Relaxed structures from a DFT study of Mn on Ga's site at the perfect screw dislocation in GaAs (F-43m)

They can include metastable forms and reference structures, such as a clean host or a free molecule. Learned potentials proposed many of the starting structures, and made any amorphous part.

The defect in the dipole's cell (As288Ga287Mn, charge -1, net moment 5 μB), relaxed in r2SCAN:
576
Lattice="21.2493 -19.6576 2.0034 20.655 19.6576 -2.0062 0 0 16.0337" pbc="T T T"
Ga 30.106 10.233 -0.977
As 27.774 9.473 -0.765
Ga 13.841 6.89 -0.674
As 13.844 9.343 -0.744
As 25.469 6.178 -0.567
Ga 16.157 10.18 -0.595
Ga 23.127 10.259 -0.571
As 16.153 12.635 -0.559
Ga 25.43 13.559 -0.597
As 18.513 6.123 -0.503
Ga 20.825 6.963 -0.487
As 20.813 9.419 -0.53
As 23.115 12.717 -0.509
Ga 18.462 13.477 -0.473
Ga 18.544 3.67 -0.358
As 18.437 15.93 -0.327
Ga 20.736 16.784 -0.298
Ga 40.723 0.401 0.024
As 20.661 19.233 -0.034
Ga 5.789 0.485 0.11
Ga 30.088 0.601 0.323
As 25.712 -3.644 0.392
Ga 14.121 -2.954 0.381
As 5.688 2.925 0.383
Ga 35.966 3.605 0.422
Ga 28.028 -2.775 0.483
As 33.664 2.738 0.594
Ga 8.003 3.699 0.619
As 11.852 -3.881 0.691
As 8.009 6.164 0.733
As 30.402 -6.936 0.844
Ga 11.81 -6.297 0.77
Ga 31.287 6.954 0.9
As 10.335 9.404 0.985
As 31.291 9.414 0.977
As 9.459 -6.968 1.115
Ga 10.33 6.944 1.064
Ga 32.707 -6.124 1.206
As 28.938 6.264 1.198
Ga 12.667 10.178 1.211
As 32.68 -3.641 1.305
As 12.728 2.785 1.331
Ga 28.963 3.84 1.263
Ga 26.617 10.281 1.286
As 15.019 6.09 1.375
Ga 24.308 6.995 1.446
As 17.326 9.378 1.426
As 24.298 9.453 1.417
As 26.616 12.743 1.359
Ga 14.978 13.454 1.431
Ga 7.041 -2.766 1.525
Ga 15.033 3.633 1.522
As 21.994 6.154 1.525
Ga 17.335 6.922 1.477
Ga 19.639 10.216 1.475
As 19.626 12.672 1.525
Ga 21.936 13.514 1.52
As 4.74 -3.638 1.581
Ga 35.017 -2.917 1.585
As 26.674 2.903 1.582
As 10.712 -0.567 1.659
As 19.713 2.85 1.683
Ga 22.019 3.697 1.667
As 21.9 15.967 1.677
As 34.87 -0.475 1.906
Ga 12.945 0.37 1.918
Ga 26.64 0.426 1.939
As 17.501 -0.453 2.025
As 24.354 -0.393 1.99
Ga 2.282 0.44 2.001
Ga 19.795 0.402 1.971
Ga 37.196 0.372 2.005
As 6.958 -0.331 2.093
As 20.004 -16.806 2.289
Ga 22.306 -15.952 2.305
As 22.195 -3.691 2.288
Ga 17.57 -2.904 2.274
Ga 24.499 -2.835 2.328
As 22.282 -13.498 2.442
As 19.92 -6.988 2.441
Ga 22.23 -6.144 2.445
As 15.268 -3.751 2.402
As 37.16 2.815 2.38
Ga 4.532 3.733 2.405
Ga 17.62 -12.745 2.488
Ga 24.594 -12.659 2.516
As 17.617 -10.286 2.54
As 24.593 -10.202 2.547
Ga 19.93 -9.445 2.49
Ga 15.278 -6.205 2.537
As 15.307 -13.584 2.586
As 26.912 -6.9 2.609
As 29.269 -3.606 2.63
Ga 10.611 -2.913 2.611
Ga 26.907 -9.354 2.679
As 9.176 3.015 2.721
Ga 32.462 3.637 2.732
Ga 12.965 -9.475 2.756
As 12.968 -7.025 2.771
Ga 29.243 -6.074 2.79
As 32.483 6.106 2.829
Mn 29.976 0.551 2.949
Ga 30.111 10.247 3.035
Ga 9.076 0.61 3.066
As 11.523 6.109 3.137
As 33.918 -7.03 3.199
Ga 8.289 -6.1 3.185
As 30.134 2.996 3.191
Ga 11.525 3.643 3.23
Ga 13.843 6.917 3.336
Ga 27.785 7.008 3.264
As 13.834 9.376 3.267
As 27.782 9.466 3.263
As 8.314 -3.628 3.359
Ga 31.572 -2.861 3.391
As 25.469 6.186 3.444
Ga 16.154 10.19 3.412
Ga 23.123 10.252 3.438
As 16.146 12.645 3.447
Ga 25.426 13.55 3.404
As 18.506 6.112 3.505
Ga 20.819 6.955 3.519
As 20.809 9.412 3.477
As 23.113 12.708 3.497
Ga 18.456 13.484 3.536
As 36.216 -3.75 3.567
Ga 3.544 -2.832 3.645
As 16.219 2.81 3.586
Ga 25.496 3.728 3.565
Ga 38.516 -2.904 3.695
As 23.187 2.887 3.69
Ga 18.532 3.655 3.651
As 18.428 15.939 3.683
Ga 20.728 16.791 3.715
As 38.452 -0.452 3.942
As 3.388 -0.393 3.987
As 20.956 -0.424 3.999
As 27.871 -0.376 3.962
Ga 16.264 0.371 3.968
Ga 23.236 0.436 3.97
Ga 40.744 0.402 3.997
As 20.64 19.24 3.988
As 13.935 -0.482 4.069
Ga 33.876 0.342 4.074
Ga 5.654 0.441 4.073
As 23.479 -16.77 4.285
Ga 18.816 -16.003 4.325
As 18.735 -3.727 4.293
Ga 21.035 -2.873 4.264
Ga 18.759 -6.18 4.44
As 25.666 -3.668 4.398
Ga 14.077 -2.927 4.388
As 31.647 -0.548 4.423
As 5.709 2.909 4.393
As 18.796 -13.545 4.471
As 25.76 -13.472 4.527
Ga 21.107 -12.702 4.455
As 21.098 -10.246 4.497
Ga 23.412 -9.407 4.534
As 16.451 -7.02 4.527
As 23.398 -6.954 4.476
Ga 27.955 -2.787 4.462
Ga 35.973 3.628 4.45
Ga 14.144 -12.758 4.636
Ga 16.456 -9.474 4.562
Ga 25.711 -6.115 4.568
As 33.675 2.776 4.629
Ga 28.074 -12.651 4.699
As 14.146 -10.306 4.709
As 28.076 -10.2 4.706
As 11.743 -3.661 4.678
Ga 7.997 3.835 4.679
Ga 11.758 -6.147 4.772
As 7.987 6.256 4.757
Ga 30.402 -9.419 4.937
As 30.412 -6.967 4.855
Ga 31.28 6.931 4.896
As 10.339 9.412 4.995
As 31.286 9.396 4.98
As 9.45 -6.946 5.133
Ga 10.334 6.956 5.071
Ga 32.767 -6.303 5.205
As 28.958 6.154 5.225
As 32.811 -3.893 5.284
Ga 28.974 3.679 5.288
Ga 12.67 10.175 5.255
Ga 26.604 10.289 5.292
As 12.721 2.735 5.369
As 15.013 6.072 5.381
As 17.324 9.374 5.43
As 24.292 9.448 5.427
As 26.599 12.742 5.371
Ga 7.06 -2.809 5.499
Ga 15.03 3.608 5.538
As 21.988 6.155 5.533
Ga 17.33 6.915 5.485
Ga 24.301 6.99 5.455
Ga 19.639 10.216 5.481
As 19.63 12.673 5.528
Ga 14.985 13.442 5.454
Ga 21.942 13.519 5.525
As 4.746 -3.654 5.581
Ga 35.074 -2.956 5.596
As 26.649 2.909 5.581
Ga 9.04 0.557 5.672
As 19.711 2.85 5.688
Ga 22.017 3.699 5.671
As 21.912 15.975 5.678
As 35.153 -0.507 5.939
Ga 19.779 0.4 5.949
Ga 26.691 0.46 5.881
As 17.496 -0.461 5.973
As 6.832 -0.388 6.024
As 24.396 -0.388 6.008
Ga 2.277 0.44 6.045
Ga 37.387 0.377 6.019
Ga 12.85 0.329 6.132
As 20.004 -16.809 6.291
Ga 22.305 -15.96 6.308
As 22.198 -3.687 6.308
Ga 17.559 -2.909 6.27
Ga 24.502 -2.831 6.346
As 22.284 -13.505 6.449
As 15.259 -3.761 6.384
As 37.194 2.811 6.382
Ga 4.529 3.73 6.387
Ga 17.624 -12.737 6.501
Ga 24.595 -12.664 6.526
Ga 19.932 -9.44 6.503
As 19.922 -6.985 6.456
Ga 15.274 -6.215 6.533
Ga 22.233 -6.142 6.459
As 15.313 -13.57 6.607
As 17.62 -10.279 6.555
As 24.586 -10.211 6.554
As 26.897 -6.934 6.61
As 29.22 -3.665 6.595
Ga 12.957 -9.485 6.73
Ga 26.905 -9.388 6.683
As 12.957 -7.028 6.718
As 9.17 2.87 6.653
Ga 29.22 -6.115 6.788
Ga 10.608 -3.014 6.824
Ga 32.433 3.623 6.764
As 32.457 6.095 6.842
As 31.68 -0.63 6.961
Ga 30.105 10.23 7.039
As 10.695 -0.589 7.082
As 11.508 6.102 7.141
Ga 8.267 -6.107 7.206
Ga 31.568 -3.052 7.178
Ga 11.48 3.641 7.206
Ga 27.775 7.014 7.235
As 33.921 -7.036 7.271
As 30.119 2.856 7.295
Ga 13.841 6.887 7.344
As 13.845 9.338 7.277
As 27.775 9.464 7.254
As 8.27 -3.65 7.4
As 25.467 6.177 7.45
Ga 16.158 10.176 7.423
Ga 23.125 10.26 7.446
Ga 25.429 13.56 7.419
As 18.512 6.123 7.514
Ga 20.824 6.963 7.529
As 20.811 9.42 7.487
As 16.156 12.63 7.46
As 23.114 12.718 7.508
Ga 18.464 13.474 7.545
As 36.224 -3.764 7.604
Ga 3.56 -2.824 7.646
As 16.242 2.816 7.603
Ga 25.493 3.718 7.592
Ga 38.519 -2.91 7.718
As 23.179 2.886 7.696
Ga 18.542 3.67 7.659
As 18.442 15.928 7.692
Ga 20.74 16.784 7.72
Ga 33.824 0.312 7.873
As 38.466 -0.462 8.014
As 3.486 -0.38 8.001
As 20.919 -0.421 8.001
As 27.774 -0.4 7.968
Ga 16.427 0.38 7.973
Ga 23.212 0.435 7.96
Ga 40.741 0.402 8.038
As 20.666 19.233 7.986
As 14.185 -0.504 8.057
Ga 5.789 0.485 8.127
As 23.473 -16.767 8.297
Ga 18.835 -15.99 8.334
As 18.717 -3.723 8.301
Ga 21.019 -2.871 8.271
Ga 29.988 0.547 8.3
Ga 18.747 -6.178 8.449
As 25.695 -3.66 8.407
Ga 14.121 -2.955 8.398
As 5.688 2.924 8.4
Ga 35.976 3.602 8.443
As 18.807 -13.538 8.479
As 25.763 -13.472 8.539
Ga 21.115 -12.697 8.462
As 21.106 -10.243 8.505
Ga 23.418 -9.402 8.544
As 16.436 -7.017 8.538
As 23.408 -6.949 8.486
Ga 28.013 -2.816 8.494
Ga 14.125 -12.754 8.649
Ga 16.442 -9.475 8.572
Ga 25.723 -6.111 8.574
As 33.672 2.727 8.61
Ga 8.003 3.698 8.636
Ga 28.07 -12.631 8.744
As 14.121 -10.288 8.718
As 28.076 -10.184 8.733
As 11.851 -3.882 8.709
Ga 11.809 -6.298 8.787
As 8.009 6.163 8.751
As 30.406 -6.954 8.861
Ga 31.287 6.947 8.912
Ga 30.41 -9.413 8.951
As 10.336 9.4 9.005
As 31.289 9.409 8.993
As 9.458 -6.97 9.133
Ga 10.33 6.941 9.083
Ga 32.722 -6.171 9.221
As 28.941 6.246 9.218
Ga 12.669 10.17 9.235
As 32.715 -3.7 9.307
As 12.727 2.785 9.349
Ga 28.96 3.818 9.28
Ga 26.615 10.282 9.299
As 15.019 6.09 9.395
As 17.326 9.377 9.446
As 24.297 9.453 9.434
As 26.615 12.744 9.375
Ga 14.983 13.447 9.45
Ga 7.04 -2.766 9.542
Ga 15.032 3.632 9.541
As 21.992 6.155 9.541
Ga 17.334 6.921 9.495
Ga 24.306 6.994 9.461
Ga 19.639 10.217 9.493
As 19.626 12.672 9.544
Ga 21.935 13.515 9.538
As 4.738 -3.637 9.599
Ga 35.04 -2.934 9.599
As 26.667 2.9 9.591
As 10.711 -0.567 9.675
As 19.712 2.85 9.7
Ga 22.018 3.698 9.684
As 21.899 15.968 9.697
As 34.923 -0.489 9.921
Ga 12.945 0.37 9.935
Ga 26.62 0.43 9.93
As 17.497 -0.454 10.045
As 24.343 -0.396 10.009
Ga 2.285 0.441 10.019
Ga 19.789 0.403 9.995
Ga 37.235 0.37 10.017
As 6.957 -0.331 10.111
As 20.009 -16.806 10.305
Ga 22.309 -15.951 10.322
As 22.196 -3.692 10.307
Ga 17.567 -2.905 10.294
Ga 24.499 -2.836 10.347
As 15.266 -3.753 10.421
As 37.171 2.812 10.398
Ga 4.533 3.734 10.422
As 22.284 -13.497 10.46
Ga 17.621 -12.746 10.506
Ga 24.594 -12.659 10.533
Ga 19.93 -9.445 10.508
As 19.92 -6.989 10.459
Ga 22.23 -6.144 10.464
As 15.307 -13.588 10.603
As 17.617 -10.287 10.558
As 24.592 -10.202 10.564
As 26.911 -6.904 10.624
Ga 15.277 -6.207 10.555
As 29.269 -3.628 10.629
Ga 10.61 -2.913 10.628
Ga 26.906 -9.358 10.697
As 9.176 3.014 10.738
Ga 32.477 3.631 10.749
Ga 12.963 -9.48 10.773
As 12.966 -7.029 10.788
Ga 29.242 -6.093 10.803
As 32.476 6.1 10.845
Ga 30.046 0.596 10.879
Ga 30.111 10.247 11.049
Ga 9.075 0.609 11.084
As 33.922 -7.04 11.228
Ga 8.288 -6.099 11.201
As 30.131 3.003 11.242
Ga 11.525 3.643 11.248
As 11.524 6.109 11.156
Ga 31.58 -2.915 11.344
Ga 27.781 7.013 11.274
As 13.833 9.377 11.291
As 27.781 9.469 11.275
As 8.313 -3.628 11.376
Ga 13.843 6.918 11.357
Ga 16.154 10.19 11.432
Ga 25.426 13.551 11.42
As 18.506 6.112 11.523
As 25.469 6.185 11.459
Ga 20.819 6.956 11.536
As 20.809 9.412 11.495
Ga 23.124 10.251 11.455
As 16.144 12.645 11.47
As 23.114 12.708 11.514
As 36.222 -3.758 11.59
As 16.219 2.81 11.604
Ga 25.496 3.726 11.581
Ga 18.455 13.484 11.556
Ga 38.521 -2.907 11.713
Ga 3.543 -2.831 11.663
As 23.188 2.887 11.706
Ga 18.532 3.656 11.669
As 18.424 15.939 11.705
Ga 20.724 16.791 11.734
As 27.929 -0.323 11.911
As 38.46 -0.456 11.966
As 3.387 -0.392 12.007
As 20.961 -0.423 12.019
Ga 16.261 0.371 11.988
Ga 23.242 0.437 11.995
Ga 40.749 0.402 12.018
As 20.636 19.24 12.012
As 13.933 -0.482 12.087
Ga 5.653 0.442 12.092
Ga 33.904 0.357 12.054
As 31.682 -0.592 12.249
As 23.481 -16.769 12.302
Ga 18.824 -16 12.342
As 18.737 -3.726 12.311
Ga 21.038 -2.872 12.284
As 25.699 -3.633 12.411
Ga 14.076 -2.927 12.406
As 5.709 2.91 12.41
As 18.8 -13.542 12.488
As 25.762 -13.471 12.544
Ga 21.111 -12.696 12.473
As 21.104 -10.239 12.514
As 16.451 -7.022 12.544
As 23.412 -6.938 12.492
Ga 18.76 -6.18 12.457
Ga 28.006 -2.757 12.47
Ga 35.979 3.627 12.467
Ga 16.454 -9.477 12.579
Ga 23.419 -9.396 12.551
Ga 25.729 -6.091 12.583
As 33.679 2.777 12.649
Ga 14.142 -12.766 12.654
Ga 28.075 -12.649 12.716
As 14.144 -10.312 12.726
As 28.077 -10.198 12.724
As 11.742 -3.662 12.694
Ga 7.997 3.836 12.696
Ga 11.757 -6.147 12.788
As 7.988 6.258 12.774
As 30.411 -6.962 12.874
Ga 31.282 6.939 12.915
Ga 30.403 -9.415 12.955
As 10.338 9.418 13.014
As 31.287 9.402 12.995
As 9.45 -6.945 13.148
Ga 10.334 6.96 13.089
Ga 32.763 -6.284 13.222
As 28.957 6.175 13.234
As 32.796 -3.871 13.296
Ga 28.964 3.711 13.336
Ga 12.665 10.191 13.274
Ga 26.604 10.291 13.306
As 12.721 2.735 13.387
As 15.014 6.072 13.399
As 17.325 9.374 13.449
As 24.293 9.447 13.443
As 26.599 12.744 13.386
Ga 7.06 -2.808 13.515
As 21.989 6.155 13.549
Ga 17.33 6.916 13.503
Ga 24.302 6.988 13.473
Ga 19.64 10.216 13.499
As 19.63 12.673 13.546
Ga 14.977 13.451 13.472
Ga 21.942 13.519 13.542
As 4.746 -3.653 13.598
Ga 35.066 -2.951 13.607
As 26.649 2.922 13.601
Ga 15.03 3.608 13.556
Ga 9.04 0.557 13.689
As 19.713 2.85 13.705
Ga 22.019 3.7 13.688
As 21.912 15.975 13.696
Ga 26.761 0.479 13.908
As 17.498 -0.461 13.989
As 35.126 -0.505 13.954
As 6.832 -0.387 14.041
As 24.445 -0.375 14.012
Ga 19.782 0.4 13.968
Ga 37.368 0.371 14.032
Ga 12.849 0.33 14.15
Ga 2.275 0.44 14.066
As 20.007 -16.808 14.31
Ga 22.307 -15.958 14.325
As 22.214 -3.679 14.323
Ga 17.56 -2.908 14.286
As 15.261 -3.76 14.4
Ga 24.521 -2.817 14.364
As 37.193 2.809 14.4
Ga 4.529 3.732 14.404
As 22.286 -13.502 14.466
Ga 17.626 -12.735 14.517
Ga 24.597 -12.659 14.542
Ga 19.935 -9.436 14.519
As 19.928 -6.98 14.472
Ga 15.275 -6.214 14.549
Ga 22.241 -6.134 14.475
As 15.315 -13.57 14.624
As 17.623 -10.277 14.571
As 24.59 -10.205 14.571
As 26.903 -6.921 14.627
As 29.227 -3.637 14.614
Ga 12.959 -9.482 14.746
Ga 26.908 -9.377 14.699
As 12.958 -7.026 14.734
As 9.171 2.871 14.67
Ga 29.223 -6.093 14.802
Ga 10.609 -3.014 14.841
Ga 32.425 3.646 14.79
As 31.621 -0.549 14.872
As 32.462 6.112 14.859
As 10.695 -0.589 15.1
Ga 8.267 -6.107 15.222
Ga 31.564 -2.967 15.18
Ga 11.48 3.642 15.222
As 11.508 6.104 15.157
As 33.909 -7.015 15.293
As 30.119 2.89 15.303
Ga 27.773 7.026 15.252
As 8.271 -3.649 15.416
As 36.207 -3.755 15.625
As 16.243 2.816 15.619
Ga 25.494 3.718 15.621
Ga 38.505 -2.906 15.737
Ga 3.559 -2.824 15.664
As 23.182 2.887 15.713
Ga 33.757 0.323 15.875
As 38.443 -0.459 16.036
As 3.486 -0.38 16.019
As 20.936 -0.418 16.012
As 27.834 -0.352 16.009
Ga 16.428 0.38 15.988
Ga 23.237 0.435 15.968
As 14.186 -0.504 16.073
As 23.473 -16.766 16.315
As 18.722 -3.719 16.315
Ga 21.025 -2.867 16.285
Ga 18.832 -15.991 16.351
As 18.807 -13.537 16.495
Ga 21.116 -12.695 16.478
As 21.108 -10.24 16.522
As 23.414 -6.942 16.503
Ga 18.75 -6.175 16.464
As 25.764 -13.47 16.555
Ga 16.445 -9.47 16.589
Ga 23.421 -9.397 16.561
As 16.439 -7.013 16.553
Ga 25.73 -6.097 16.592
Ga 14.13 -12.745 16.666
As 14.125 -10.281 16.734
As 28.077 -10.178 16.749
Ga 28.071 -12.627 16.76
Ga 30.409 -9.4 16.967
